Simulation summary

1. vacancy diffusion on the O sublattice along the (-101) twin boundary of monoclinic HfO2, charge state of the defect: 0: PBEsol (remark: the same calculation in r2SCAN missed its lab check; not relaxed in its magnetic state) ΔEm ([010]) 2.08 eV, minimum migration barrier over directions, relative to the bulk value -0.31 eV, migration barrier in the easiest direction minus the bulk's, plus the segregation energy -0.47 eV